Calculated properties

HSE06 predicts that a (110) film of ScAu (about 14 Å thick, with Mn for the outermost Sc) has a net magnetic moment of 0.81 μB/atom.
rVV10 predicts that Co3NiO8 in R-3m has a net magnetic moment of 0.24 μB/atom.
HSE06 gives the (112̄0) facet of RbCrSe₂ in R3̄m (3.8 Å film) a net magnetic moment of 0.75 μB/atom.
PBEsol gives Nd₂BiSb₃O₈I₂ in I4mm a net magnetic moment of 0.37 μB/atom.
PBEsol predicts that CrPdAg₂ in P4/mmm has a net magnetic moment of 1.06 μB/atom.
r²SCAN gives the (110) facet of CrNiN₂ in I4̄2d (7.6 Å film) (remark: doubtful) a net magnetic moment of 0.02 μB/atom.
r2SCAN+rVV10 predicts that the (101) facet of CaCoSb₂ in P4/nmm (7.8 Å film) has a net magnetic moment of 0.57 μB/atom.
PBEsol gives Cr2Rh3Zn in P4/mmm a net magnetic moment of 0.87 μB/atom.
r²SCAN gives a (101̄0) surface slab of GdLa₂O₃ (about 9 Å thick (on the ordered crystal's own axes), with Y for the outermost La) a net magnetic moment of 1.24 μB/atom.
N12-SX predicts that KRuO₃ in P2₁/c has a net magnetic moment of 0.20 μB/atom.
r²SCAN predicts that Co₂PdAu₆ in C2/m has a net magnetic moment of 0.46 μB/atom.
HSE06 predicts that Ca₂IrRhO₆ in C2/m has a net magnetic moment of 0.20 μB/atom.
rMS-RPBEl predicts that UBi2 in P4/nmm (remark: not the ground state) has a net magnetic moment of 0.70 μB/atom.
PBEsol predicts that the (001) facet of Fe₂Al₃ in I4/mmm (14.2 Å film) has a net magnetic moment of 0.00 μB/atom.
LDA gives Sc3Ti3FeBi2 in P-62m a net magnetic moment of 0.00 μB/atom.
PBEsol gives MoWFe4Pt6 in I4/mmm a net magnetic moment of 1.09 μB/atom.
HSE12s gives the (010) facet of FeIr₅ in Cm (8.1 Å film) a net magnetic moment of 0.78 μB/atom.
PBEsol predicts that the (110) facet of FeCo₃Ga₂ in P4/mmm (6.0 Å film) has a net magnetic moment of 0.86 μB/atom.
SCAN+rVV10 gives the (001) facet of WCr₂ in I4/mmm (13.2 Å film) (remark: doubtful) a net magnetic moment of 0.49 μB/atom.
SOGGA predicts that the (001) facet of Pd₂Ni in Immm (12.2 Å film) has a net magnetic moment of 0.54 μB/atom.
r2SCAN+rVV10 predicts that MnBiS₂Cl in Pnma (remark: not the ground state) has a net magnetic moment of 1.00 μB/atom.
HISS gives K2Na3LiNi2O4 in C222 a net magnetic moment of 0.17 μB/atom.
PBEsol gives the (100) surface of ScInCrF6 in C2 (11.6 Å film) a net magnetic moment of 0.44 μB/atom.
LDA predicts that Fe₄B₃ in C2/c has a net magnetic moment of 0.95 μB/atom.